intermetallic SrCu₂Al (space group R-3m)
functional: DFT-HSE06
average DOS within approximately ±0.2 eV of the Fermi level: 0.418 states/eV per atom
Fermi velocity averaged over the Fermi surface: 7.467 10⁵ m/s
G_VRH: 27.36 GPa
Hill Young's modulus EH: 69.82 GPa
single-crystal elastic constant C11: 130.1 GPa
single-crystal elastic constant C12: 41.74 GPa

scandium gallium aluminum nitride Sc₂Ga₃AlN₆ (space group Cmmm)
functional: DFT-PBEsol
average electron effective mass: 0.26 m₀

BaScSiF (space group P4/nmm), +1.5% biaxial strain in the (100) plane, other dimensions held
functional: DFT-r2SCAN
calculated bandgap: 0.89 eV

intermetallic YCu₂Sn (space group Fm-3m)
functional: AM05
average DOS within approximately ±0.2 eV of the Fermi level: 0.268 states/eV per atom
Fermi velocity averaged over the Fermi surface: 9.128 10⁵ m/s